| Compound | System | Functional | Remark | Gibbs free energy of reaction at 25 °C with each gas at 1 bar [eV] | Gibbs free energy of reaction at 400 °C with each gas at 1 bar [eV] | Gibbs free energy of reaction at 900 °C with each gas at 1 bar [eV] |
|---|---|---|---|---|---|---|
| amorphous GeSe2 | reaction Se-Se + H2S → Se-SH + H-Se of one molecule with one Se-Se bond, at one 2.36 Å bond picked as typical, with the attacked Se bonded to 1 Ge and 1 Se, and the leaving Se to 1 Se and 1 Ge at an angle of 101° to the bond | r2SCAN+rVV10 | this method missed its lab check on reaction energies; a learned potential made the glass | 0.74 | 1.32 | 2.05 |
| amorphous Al2SiO5 | reaction Al-O + HBr → Al-Br + H-O of one molecule with one Al-O bond, at one 1.91 Å bond picked as typical, with the attacked Al bonded to 6 O, and the leaving O to 3 Al at angles of 95° and 164° to the bond | r2SCAN+rVV10 | this method missed its lab check on reaction energies; a learned potential made the glass; other bonds change too; the search is unsure in glasses with a metal; the molecule falls apart with no barrier | 2.29 | 2.93 | 3.76 |
| amorphous SnO$_2$ network | reaction Sn-O + HCl → Sn-Cl + H-O of one molecule with one Sn-O bond, at one 2.07 Å bond picked as typical, with the attacked Sn bonded to 5 O, and the leaving O to 3 Sn at angles of 113° and 128° to the bond | r2SCAN+rVV10 | this method missed its lab check on reaction energies; a learned potential made the glass; other bonds change too; the search is unsure in glasses with a metal; the molecule falls apart with no barrier; the attacked bond doesn't fully break; includes a lasting rearrangement of the glass | 3.04 | 3.67 | 4.50 |
| hydrogenated amorphous silicon carbide (a-SiC:H, 42 at.% H, Si$_{40}$C$_{44}$H$_{60}$ cell) | reaction Si-C + H2S → Si-SH + H-C of one molecule with one Si-C bond, at one 1.9 Å bond picked for a low transition state, with the attacked Si bonded to 4 C, and the leaving C to 4 Si at angles of 84°, 104° and 136° to the bond | r2SCAN+rVV10 | this method missed its lab check on reaction energies; the glass is a bond-switching model | 1.29 | 1.95 | 2.79 |
| amorphous Si$_{28}$B$_6$P$_4$O$_{75}$ (BPSG, 3 B : 2 P : 14 Si) | reaction Si-O + H2S → Si-SH + H-O of one molecule with one Si-O bond, at one 1.62 Å bond picked for a low transition state, with the attacked Si bonded to 4 O, and the leaving O to 2 Si at an angle of 144° to the bond | r2SCAN+rVV10 | this method missed its lab check on reaction energies; the glass is a bond-switching model | 1.13 | 1.72 | 2.45 |
| Si$_{52}$N$_{56}$H$_{16}$ model of Si-rich a-SiN:H with 13% hydrogen content | reaction Si-Si + H2 → Si-H + H-Si of one molecule with one Si-Si bond, at one 2.37 Å bond picked for a low product, with the attacked Si bonded to 3 N and 1 Si, and the leaving Si to 3 N and 1 Si at angles of 98°, 98° and 117° to the bond | r2SCAN+rVV10 | this method missed its lab check on reaction energies; the glass is a bond-switching model | -0.04 | 0.47 | 1.16 |
| amorphous As$_2$Se$_3$ network | reaction Se-Se + HF → Se-F + H-Se of one molecule with one Se-Se bond, at one 2.37 Å bond picked as typical, with the attacked Se bonded to 1 Se and 1 As, and the leaving Se to 1 Se and 1 As at an angle of 90° to the bond | r2SCAN+rVV10 | this method missed its lab check on reaction energies; a learned potential made the glass | 1.74 | 2.26 | 2.91 |
| amorphous Si$_2$N$_2$O network | reaction Si-O + CH3OH → Si-OCH3 + H-O of one molecule with one Si-O bond, at one 1.61 Å bond picked as typical, with the attacked Si bonded to 3 O and 1 N, and the leaving O to 2 Si at an angle of 114° to the bond | r2SCAN+rVV10 | this method missed its lab check on reaction energies; a learned potential made the glass; the attacked bond doesn't fully break | 2.83 | 3.62 | 4.63 |
| amorphous Zn$_2$SiO$_4$ network | reaction Si-O + NH3 → Si-NH2 + H-O of one molecule with one Si-O bond, at one 1.65 Å bond picked for a low product, with the attacked Si bonded to 4 O, and the leaving O to 1 Si and 2 Zn at angles of 119° and 123° to the bond | r2SCAN+rVV10 | this method missed its lab check on reaction energies; a learned potential made the glass; other bonds change too; the search is unsure in glasses with a metal | 0.18 | 0.84 | 1.68 |
| C$_{96}$H$_{54}$ model of a-C:H at 36 at% H | reaction C=C + NH3 → C(NH2)-CH of one molecule with one C=C bond, at one 1.35 Å bond picked as typical, with the attacked C bonded to 3 C, and the double bond's other C to 1 H and 2 C at angles of 120° and 124° to the bond | r2SCAN+rVV10 | this method missed its lab check on reaction energies; the glass is a bond-switching model | 1.42 | 2.11 | 3.00 |
| amorphous Y$_2$O$_3$ network | reaction Y-O + HBr → Y-Br + H-O of one molecule with one Y-O bond, at one 2.28 Å bond picked for a low transition state and for a low product, with the attacked Y bonded to 5 O, and the leaving O to 4 Y at angles of 92°, 92° and 132° to the bond | r2SCAN+rVV10 | this method missed its lab check on reaction energies; a learned potential made the glass; other bonds change too; the search is unsure in glasses with a metal; the molecule falls apart with no barrier; the attacked bond doesn't fully break; includes a lasting rearrangement of the glass | -1.06 | -0.48 | 0.28 |
| amorphous SiOCN network in which 11% of the atoms are hydrogen (simulation cell Si$_{40}$O$_{40}$N$_{18}$C$_{10}$H$_{14}$) | reaction Si-C + H2S → Si-SH + H-C of one molecule with one Si-C bond, at one 1.88 Å bond picked as typical, with the attacked Si bonded to 2 O, 1 N and 1 C, and the leaving C to 2 H and 2 Si at angles of 106°, 106° and 129° to the bond | r2SCAN+rVV10 | this method missed its lab check on reaction energies; the glass is a bond-switching model | 1.91 | 2.55 | 3.36 |